First-principles data

Within rev-vdW-DF2, Zr(CH3CH(CH2)CH3)Cp2Cl adsorbed on Al-terminated D023-ZrAl3(110) is found to have a d<sub>min</sub>(Cl–Al), adsorbate Cl to surface Al of 2.52 angstrom, a maximum Zr–C bond distance in the adsorbate of 2.55 angstrom, a maximum C–C bond distance in the adsorbate of 1.53 angstrom and an intramolecular Zr–Cl bond length of the adsorbed species of 2.52 angstrom. Within rev-vdW-DF2, Al(CH<sub>3</sub>)<sub>2</sub>Cl on Al-terminated θ-CuAl<sub>2</sub>(001) at an hfac precoverage of 2.2 per nm² (1.83 nm² cell, hfac: hexafluoroacetylacetonate) (remark: the layer rearranges into a lower form than its reference; the layer has a lower arrangement that the search missed; the search may have missed a lower arrangement of the layer) is found to have a d<sub>min</sub>(Cl–Al), adsorbate Cl to surface Al of 2.39 angstrom, a maximum Al–C bond distance in the adsorbate of 1.96 angstrom and an intramolecular Al–Cl bond length of the adsorbed species of 2.30 angstrom. SiH2Cl2 adsorbed on AlN(0001), with three F for every four top Al atoms (coverage 1.00 per nm², intact) was studied in r²SCAN+rVV10 (remark: the slab has an unscreened polarization field; at best metastable, as a reacted form is lower in r2SCAN+rVV10; a bond of the surface opens), where its d<sub>min</sub>(Cl_ads-Al_surf) equals 2.36 angstrom, its largest Δr(Si–Cl) upon adsorption equals 0.056 angstrom and its largest Δr(Si–H) upon adsorption equals -0.012 angstrom. Within r²SCAN+rVV10, ClF<sub>3</sub> on the bare aluminum (111) surface (coverage 0.91 per nm², reacted: split into Cl (on Al) and 3 × F (on Al), 3 Cl-F bonds opened) is found to have a d<sub>min</sub>(Cl_ads-Al_surf) of 2.34 angstrom and a d<sub>min</sub>(F_ads-Al_surf) of 1.65 angstrom.